First-principles data

Ir3Ta (Strukturbericht L1_2) at 0.5 on the Ta-richness scale / our DFT code (PBE, five facets) / avg. surface energy: 2.87 J/m^2 / facet-to-facet variation in work function: 409 meV / mean value of the surface stress: 2.44 N/m
TaC (B1) at C richness 1 / our DFT code (PBE, five facets) / avg. surface energy: 1.59 J/m^2 / mean value of the surface stress: 4.43 N/m
Ru3Ta (L12) at Ta richness 0.8 / VASP (PBEsol) / avg. surface energy: 2.76 J/m^2 / facet-to-facet variation in work function: 259 meV / mean value of the surface stress: 2.03 N/m
Ir3Ti (L12) at Ti richness 0.35 / our DFT code (PBE, five facets) / avg. surface energy: 2.63 J/m^2 / area fraction of the dominant facets: 39.9 % / facet-to-facet variation in work function: 399 meV